Simulation summary

crystal & space group & system & method & remark & surface energy γ [J/m^2] \\
\hline
Mo3Zn2N(310) & No. 213 & - & r2SCAN+rVV10 & - & 2.63 \\
ZrCu2Zn & Fm-3m & (210) surface & DFT-r2SCAN & - & 2.00 \\
Fe5Ni3(113) & No. 123 & - & DFT-r2SCAN & - & 2.49 \\
ZrPd2Cu(001) & No. 139 & - & DFT-r2SCAN & - & 1.90 \\
ordered In0.75Al0.25N(31-3) & No. 8 & - & DFT-r2SCAN & - & 1.57 \\
Ti7Mo(CO3)16(01-1) & No. 2 & - & DFT-r2SCAN & - & 0.79 \\
CaNi5(21-30) & No. 191 & spin polarization neglected & DFT-r2SCAN & - & 1.95 \\
ScNiGa2 & Cmcm & (112) surface, no spin & DFT-r2SCAN & - & 1.57 \\
ordered Cd0.75Zn0.25S(211) & No. 215 & - & r2SCAN+rVV10 & - & 0.80 \\
Co4Pt & I4/m & (100) surface & DFT-r2SCAN & - & 2.29 \\
RuAl3 & P42/mnm & (112) surface & r2SCAN+rVV10 & perhaps lowered by a distortion & 1.96 \\
Na2HgSiTe4 & I-4 & (132) surface & r2SCAN+rVV10 & perhaps lowered by a distortion & 0.30 \\